DFT results

With PBEsol, we obtain for Cu2ZnSnS4 [I-4] (+1.6% biaxial strain in the (001) plane, other dimensions held) (remark: doubtful: the gap is so narrow that the bands may be crossed or inverted) a calculated bandgap of 0.02 eV.
Calculations on ordered CdSe0.5Te0.5 [No. 160] with HSEsol yield a calculated bandgap of 0.86 eV.
Calculations on scandium gallium aluminum nitride (Sc3Ga2Al3N8) [No. 156] (cell parameters taken from In3Ga2Al3N8) with PBE yield a calculated bandgap of 2.34 eV.
Calculations on Hf2Ti3B2C3 [Cm] (+1% biaxial strain in the (010) plane) with PBE yield a calculated bandgap of 0.00 eV.
Calculations on Cu7Zn [P2/m] (-0.8% biaxial strain in the (001) plane) with PW91 yield a calculated bandgap of 0.00 eV.
With SCAN, we obtain for hafnium tin platinum sulfide (Hf2Sn2PtS10) [No. 156] a calculated bandgap of 0.88 eV.
With HSE06@PBE, we obtain for Al4Te2SeS [P3m1] (at 8 GPa) a calculated bandgap of 1.00 eV.
Calculations on silver tantalum niobium oxide (Ag2TaNbO6) [No. 146] with PBE yield a calculated bandgap of 2.02 eV.